First-principles data

Task: estimate the HSE06 result for RbLiCd3O4 in Cm, #8.
Answer: computed VBM–CBM gap 2.12 eV